| formula | symmetry | method | n_∞ | electronic dielectric constant | refractive index at 589 nm | birefringence Δn at long wavelengths | birefringence at 589 nm | reciprocal dispersive power |
|---|---|---|---|---|---|---|---|---|
| CsLiBeBr4 | No. 11 | r²SCAN+rVV10 shifted to the HSE06 gap | 1.77 | 3.13 | 1.80 | 0.008 | 0.008 | 40 |
| MgGeF6 | P312 | r²SCAN shifted to the HSE06 gap | 1.43 | 2.04 | 1.43 | 0.002 | 0.002 | 120 |